Calculated properties

F_O defect in a-Ga-Zn-O (Ga/Zn = 1/2)
functional: DFT-HSE06
remark: a learned potential made the glass; not checked against measurements
standard deviation over sites of the Fermi level, counted upwards from the conduction band minimum, at which the ion takes two electrons and parts into a neutral O vacancy and a distant ion (charge +1): 0.24 eV